DFT results

Sn4SeTe7 (Pm), on the lattice of W4SeTe7
functional: LDA
DOS within ~0.4 eV of E_F: 0.424 states/eV per atom

Ga3PBi2 (Imm2)
functional: revPBE
DOS within ~0.2 eV of E_F: 0.066 states/eV per atom